Computed values

Within DFT (r2SCAN), Ni2FeS3 (Imm2, No. 44) is found to have a calculated E_gap of 0.0 eV.
Ca15Eu(O2)16 (I4/mmm) was studied in DFT (r2SCAN), where its enthalpy of formation equals -2.1 eV atom⁻¹.
LiCaAs (P63/mmc, No. 194) was studied in hybrid DFT (HSE06), where its calculated min. direct gap equals 2.15 eV and its calculated band gap including spin-orbit coupling equals 1.59 eV.
Within hybrid DFT (HSE06), Na2RuO3 (C2/c, No. 15) is found to have a calculated E_gap of 2.1 eV.
CrAlSb2 (Imm2, No. 44) was studied in HSE06+D3, where its volume equals 21 Å³/atom.
CaTh4(AsO4)6 (I-4m2, No. 119) was studied in DFT (r2SCAN), where its magnetization M equals 0.0 Bohr magnetons per atom.
Within G₀W₀@r2SCAN (with r2SCAN's spin-orbit coupling added), TlAsO4 (Cmcm, No. 63) is found to have a smallest direct bandgap in single-shot GW (G₀W₀) with spin–orbit effects of 2.83 eV and a calculated G0W0+SOC direct–fundamental gap difference of 0.41 eV.
MgHgIn4Se8 (F-43m, No. 216) (temperature: 300, doping: 20) was studied in DFT (r2SCAN), where its thermoelectric power factor (PF) anisotropy ratio, best/worst axis, with electron doping optimized for the best axis (T = 300 K) equals 1.0, its Fermi surface complexity factor at 300 K for a hole concentration of 10²⁰ cm⁻³ equals 4.0 and its ratio of the maximum p-type power factor along the best axis to the worst-axis power factor at the same carrier concentration and 300 K equals 1.0.
Within DFT (r2SCAN), V3NiO (Cmcm, No. 63) is found to have a D_calc of 6.68 g/cm³, an E_hull (compound itself excluded from the hull) of 135 meV per atom, an energy of cohesion of 5.18 eV atom⁻¹ and a density of states at the Fermi level of 0.64 per eV per atom.
PbLa3Sb4Se4S8 (P1, No. 1) was studied in r2SCAN+rVV10, where its D_calc equals 5.61 g/cm³, its E_hull (compound itself excluded from the hull) equals 60 meV per atom, its energy of cohesion equals 4.24 eV atom⁻¹ and its density of states at the Fermi level equals 0.13 per eV per atom.
A (101) slab of KSrCaNF2 (P21/m, No. 11) was studied in DFT (r2SCAN), where its valence band maximum below the vacuum level equals 2.1 eV.
Within r2SCAN+U, Zn7Ni11AlCmO32 (Cm) is found to have an enthalpy of formation of -1.2 eV atom⁻¹.
CdP2O6N2H6 (P21, No. 4) was studied in r2SCAN+D4, where its B0 equals 40 GPa.
Within r2SCAN+rVV10, BaHgSe2 (Pca21, No. 29) is found to have a magnetization M of 0.0 Bohr magnetons per atom.
ReOs3 (P63/mmc, No. 194) was studied in DFT-PBEsol, where its volume equals 14 Å³/atom.
The (100) surface of Ti2Os4SnGe (P4/mmm) was studied in DFT (r2SCAN), where its surface energy σ equals 2.4 J/m².
Within derived from HSE06, and from the study of doping limits (r2SCAN, against HSE06's band edges), Zn2PtO4 (Cmm2, No. 35) is found to have a separation of the n-type and p-type Fermi-level pinning energies of 1.34 eV.
wolframite-type MnMoO4 (P2/c) was studied in r2SCAN+U, where its oxygen evolution overpotential η equals 0.94 V, its free energy change from *OH to *O equals 2.17 eV and its ΔG(*OH) equals 1.21 eV.
A (122) slab of AgCu9Be5Si5Te20 (I-4, No. 82) was studied in r2SCAN+rVV10 (remark: may be polar), where its surface energy σ equals 0.6 J/m².
A (110) slab of Ta2Mo16H3Te24 (P-1, No. 2) was studied in DFT (r2SCAN), where its work function φ equals 5.1 eV.
Within optB88-vdW, InTh5Te4 (Pmma) is found to have an enthalpy of formation of -0.9 eV atom⁻¹.
The (10-1) surface of Ni8Cr2O11 (P-1) was studied in r2SCAN+U, where its surface energy σ equals 1.7 J/m².
IrMoO4 (P2/c, No. 13) was studied in r2SCAN+U, where its enthalpy of formation equals -1.5 eV atom⁻¹.
Within DFT (r2SCAN), Cs8Sn7TeI8O48 (P3, No. 143) is found to have a volume of 19 Å³/atom.